Computed values

LDA predicts that wurtzite-type Al0.67Sc0.33N containing 4.17 at.% substitutional phosphorus on an anion basis (stress-free, one quasi-random Al32Sc16P2N46 cell) has a longitudinal acoustic velocity along c (open circuit) of 8.75 km s⁻¹.
r²SCAN+rVV10 predicts that wurtzite Al0.67Sc0.33N with Lu on 8.33% of the cation sites (stress-free, one quasi-random Al28Sc16Lu4N48 cell) has a longitudinal acoustic velocity along c (open circuit) of 7.75 km s⁻¹.